Computed values

Q: What does DFT-PBE give for a neutral vacant Au site in Ta5AuS [#216] (28-atom simulation cell)?
A: The N(E) within ~0.4 eV of E_F is 0.619 states/eV per atom.

Q: What does HSE06@PBE give for InAlO3 [#161]?
A: The calculated direct band gap is 4.037 eV.

Q: What does PET-OMat-S (machine-learned potential) give for the (010) Ta3CN2 surface [#40] (13.6 Å thick layer)?
A: The surface formation energy is 3.0 J/m².

Q: What does DFT-PBEsol give for a neutral vacant P site in a sheet of FePTe3 (30-atom simulation cell)?
A: The work function is 4.6 eV.

Task: estimate the DFT (LDA) result for Hf2ZrW3N6 [P3] (remark: doubtful: it includes the strain energy of another functional's geometry).
Answer: heat of formation -1.4 eV/atom

Q: What does HSE06@PBE give for W3S4Se2 [#8]?
A: The calculated direct band gap is 1.855 eV.

Q: What does HSE06@PBE give for a sheet of 4H-SnS2 [P63mc] (5 layers) (remark: doubtful)?
A: The electron affinity χ is 5.1 eV.
Experimentally, SnS2 (P-3m1) has an electron affinity of 4.16 eV (single crystal, 300 K, slight surface contamination, possible band bending, XPS and IPES).

Task: estimate the DFT-PBE result for the (101) CoNiSi4 surface [#123] (6.2 Å thick layer) (remark: doubtful: it includes the strain energy of another functional's geometry).
Answer: surface formation energy 1.3 J/m²

Q: What does PBEsol+D3(BJ) give for the (010) surface of Ag4SeTe [Pc] (8.7 Å film)?
A: The ionization potential is 4.9 eV.

Q: What does PET-OMAD-S (machine-learned potential) give for the (001) magnesium metagermanate surface [#12] (11.5 Å thick layer)?
A: The surface formation energy is 1.4 J/m².

Q: What does DFT-PBEsol give for the (10-10) surface of ZrN [P63/mmc] (8.2 Å film)?
A: The average nearest-neighbor distance is 2.231 Å, the separation of the film's two opposite outermost atomic planes is 6.708 Å and the closest atom–atom distance is 2.170 Å.

Task: estimate the DFT-PBE result for In2Hf2O7 [C2/m] (remark: doubtful: it includes the strain energy of another functional's geometry).
Answer: heat of formation -2.5 eV/atom

Q: What does MACE-MPA-0 (machine-learned potential) give for SnSi2Ge3 [Cm]?
A: The G_H is 29.48 GPa, the Young's modulus E in the Hill approximation is 76.58 GPa, the isotropic Poisson ratio (VRH) is 0.299 and the calculated Vickers hardness (empirical relation) is 4.451 GPa.

Task: estimate the DFT (LDA) result for KLaTi2O6 [#121] (remark: doubtful).
Answer: m_h* (harmonic average over directions) 1.200 mₑ

Q: What does optB88-vdW give for the (100) surface of HfZrO4 [I-4m2] (6.0 Å film)?
A: The ionization potential is 6.7 eV.

Q: What does DFT-PBE give for a neutral vacant Hf site (site 2 of 2) in hafnium(IV) carbide [#186] (C-rich environment, 32 atoms per supercell)?
A: The defect formation energy is 7.5 eV.